formula, symmetry, system, functional, calculated E_g [eV], measured
Pd2SCl2, I41/amd, -, hybrid DFT (HSE06), 2.1, -
Hg2In4SeS7, R3m, start: r²SCAN, GW (G0W0@r²SCAN), 1.3, -
SnCaCs2O4, I-4, -, DD-r²SCANH with spin-orbit coupling, 6.1, -
InBiSe2I, R3m, -, hybrid DFT (HSE06), 1.4, -
Tl2PtSe, I4/mcm, -, hybrid DFT (HSE06), 0.0, -
RuNi2LaB2, Cmmm, -, DFT (r2SCAN), 0.0, -
CaI2, Pnnm, -, hybrid DFT (HSE06), 4.5, CaI2 (P-3m1): band gap = 6.0 eV
V2BaTl4O8, P42/mnm, -, r²SCAN+rVV10, 2.8, -
Bi2SrTe4, R-3m, -, hybrid DFT (HSE06), 1.1, -
InAuS2, R-3m, -, G0W0 with spin-orbit coupling, 2.1, -
BiSrLiSe3, Imm2, -, hybrid DFT (HSE06), 1.3, -
Cd3SCl4, P3m1, -, PBE+D3, 1.9, -
TiGa2ZnN4, Pc, -, DD-r²SCANH with spin-orbit coupling, 4.6, -
Cs2Si2Te5, C2/c, -, hybrid DFT (HSE06), 2.3, -
KBaP, F-43m, -, hybrid DFT (HSE06), 1.8, -
RbVB2O6, P21/c, -, hybrid DFT (HSE06), 5.1, -